SnBeAs2(11-20) (R3m), film 5.9 angstroms in thickness; PET-MAD-S 1.6 (machine-learned potential); surface energy: 0.76 J/m2
ordered Sc0.5Al0.5N(11-20) (R-3m), film 7.6 angstroms in thickness; PET-MAD-S 1.6 (machine-learned potential); surface energy: 3.09 J/m2
FeSeS(100) (Pmn21), film 3.5 angstroms in thickness; DFT-PBE (remark: doubtful: it includes the strain energy of another functional's geometry); surface energy: 0.74 J/m2
ZrO2 (P42/nmc), (100) surface, 5.4 Å film; PET-OMAD-S (machine-learned potential); surface energy: 1.77 J/m2; vs lab value: ZrO2 (tetragonal, P42/nmc): mean surface energy = 0.9 J/m² (nanostructure, surface enthalpy, nanocrystalline samples, area from XRD crystallite size, oxide melt solution calorimetry)